B1WC gives Bi2O2Se (I4/mmm) (+3% biaxial strain in the (110) plane) a calculated minimum direct band gap of 2.036 eV, a strain energy of 16.36 meV per atom and a mean biaxial stress (tension positive) of 4.809 GPa.

HSE06 predicts that GaV$_{4}$GeC$_{2}$ (P$\bar{6}$m2) (remark: without LO-TO splitting) has a highest phonon wavenumber at q = 0 (without LO–TO splitting) of 694 cm⁻¹.